Computed values

Compound & Symmetry & Case & Method & Shear modulus [GPa] & Young's modulus [GPa] & experiment \\
\hline
Ga2Te3 & Cc, #9 & - & r2SCAN & 18 & 45 & - \\
CrN & R-3m & - & PBE & 216 & 537 & CrN (Fm-3m): Young's modulus = 400 GPa (298 K) \\
TiTaCrB6 & P-6m2, #187 & - & r2SCAN & 238 & 550 & - \\
Ti2TaB6 & R-3m & - & PBE & 246.7 & 569 & - \\
LiLa(CN2)2 & P21/m, #11 & - & r2SCAN & 27.9 & 75 & - \\
Pt2CdZn3 & Cmmm, #65 & - & r2SCAN & 42 & 113 & - \\
PbSe2 & I4/mcm & - & r2SCAN+rVV10 & 22 & 59 & - \\
YbGa2 & P63/mmc & - & r2SCAN & 50.6 & 120 & - \\
PdAsP & P213, #198 & - & r2SCAN & 82 & 205 & - \\
Ni3ZnAl2 & P-3m1 & no spin & r2SCAN & 64 & 172 & - \\
TiTaBe2B2 & P63/mmc, #194 & - & r2SCAN & 207.7 & 472 & - \\
NaHSe & P21/m & - & r2SCAN & 9.3 & 24 & - \\
CaAuCd & P-62m, #189 & - & r2SCAN & 20 & 53 & - \\
GdTaRu2 & Fm-3m, #225 & - & r2SCAN & 65 & 175 & - \\
SnVF8 & Cmmm & - & r2SCAN+rVV10 & 46 & 110 & - \\
MgPtAu4 & Cm, #8 & - & r2SCAN & 42 & 114 & - \\
MgHfS3 & Fddd, #70 & - & r2SCAN & 42.9 & 105 & - \\
orthorhombic HgO & - & - & r2SCAN+rVV10 & 16 & 43 & - \\
Mg2Ga & P-62c, #190 & - & PBE & 16 & 43 & - \\
WRe2B6 & Cmcm, #63 & - & r2SCAN & 283 & 666 & - \\
Rh2Pd2AuIn6 & P4/mmm, #123 & - & PBE & 26 & 72 & - \\
Cr2N & Pnnm, #58 & no spin & PBE & 138 & 357 & Cr2N (hexagonal, P-31m): Young's modulus = 313.8 GPa \\
YSF & R-3m & - & PBE & 34 & 88 & - \\
Ti3B8P6 & P-3m1, #164 & - & PBE & 102 & 256 & - \\